F at the Σ13 (431)[-111] symmetric tilt grain boundary in fcc Cu, substituting for Cu, 1.02 solute atoms per nm² | r2SCAN | nearest-neighbor F-Cu distance (shortest): 2.05 Å | q$_{Bader}$(F solute): -0.78 e | additional expansion perpendicular to the boundary plane vs. the clean boundary: -0.02 Å